Pt5S4Se5Te (space group P3m1), neutral Se-on-S antisite (site 2 of 4), 45-atom cell; r²SCAN+D3(BJ); mean outward shift of the defect site's first shell of neighbours: 0.051 Å; largest shift of a host atom: 0.074 Å
Mn3Rb2Se4 (space group Ibam), neutral selenium vacancy, supercell size: 36 atoms; DFT-r2SCAN (remark: not the ground state); mean outward shift of the defect site's first shell of neighbours: -0.228 Å; largest shift of a host atom: 0.450 Å
In8N3Sb5 (space group Cm), neutral indium vacancy (site 1 of 8), supercell size: 48 atoms; DFT-r2SCAN; mean outward shift of the defect site's first shell of neighbours: 0.876 Å; largest shift of a host atom: 0.883 Å
AlGa3In4P8 (space group Pm), neutral indium antisite on the gallium site (site 2 of 3), supercell size: 32 atoms; DFT-r2SCAN; mean outward shift of the defect site's first shell of neighbours: 0.128 Å; largest shift of a host atom: 0.162 Å
NbWO4 (space group I41md), neutral W vacancy, 36-atom cell; DFT-r2SCAN; mean outward shift of the defect site's first shell of neighbours: 0.211 Å; largest shift of a host atom: 0.294 Å
Cd5PbS2Se4 (space group Cm), neutral selenium vacancy (site 2 of 4), supercell size: 36 atoms; DFT-HSE06; mean outward shift of the defect site's first shell of neighbours: -0.210 Å; largest shift of a host atom: 0.728 Å
Ba3Cu3Si2 (space group R-3m), neutral copper antisite on the silicon site, supercell size: 32 atoms; DFT-r2SCAN; mean outward shift of the defect site's first shell of neighbours: -0.044 Å; largest shift of a host atom: 0.266 Å
Sc2PAs (space group R-3m), neutral As vacancy, 28-atom cell; DFT-r2SCAN; mean outward shift of the defect site's first shell of neighbours: 0.069 Å; largest shift of a host atom: 0.070 Å
GeLaNi (space group P63/mmc), neutral lanthanum vacancy, supercell size: 24 atoms; DFT-r2SCAN; mean outward shift of the defect site's first shell of neighbours: 0.010 Å; largest shift of a host atom: 0.111 Å
CHf2Sn (space group R-3m), neutral hafnium vacancy, supercell size: 28 atoms; DFT-r2SCAN; mean outward shift of the defect site's first shell of neighbours: 0.112 Å; largest shift of a host atom: 0.114 Å
VCuZn6 (space group P4/mmm), neutral V vacancy, 32-atom cell; DFT-r2SCAN (remark: doubtful); mean outward shift of the defect site's first shell of neighbours: -0.038 Å; largest shift of a host atom: 0.057 Å
AgPd2S3 (space group P-3m1), neutral palladium vacancy (6-fold site), supercell size: 36 atoms; DFT-r2SCAN; mean outward shift of the defect site's first shell of neighbours: 0.169 Å; largest shift of a host atom: 0.172 Å
BrCl2Ru (space group Cc), neutral ruthenium vacancy, supercell size: 32 atoms; r²SCAN+D3(BJ); mean outward shift of the defect site's first shell of neighbours: -0.031 Å; largest shift of a host atom: 0.225 Å
Fe2RhPd9 (space group P4/mmm), neutral Pd vacancy (site 1 of 4), 48-atom cell; DFT-r2SCAN; mean outward shift of the defect site's first shell of neighbours: -0.043 Å; largest shift of a host atom: 0.060 Å
Bi5PtSr8 (space group I-4), neutral platinum antisite on the bismuth site (site 1 of 2), supercell size: 28 atoms; DFT-r2SCAN; mean outward shift of the defect site's first shell of neighbours: -0.072 Å; largest shift of a host atom: 0.225 Å
InGa7Te3Se5 (space group P3m1), neutral Te vacancy (site 3 of 3), 48-atom cell; r²SCAN+D3(BJ); mean outward shift of the defect site's first shell of neighbours: -0.430 Å; largest shift of a host atom: 0.452 Å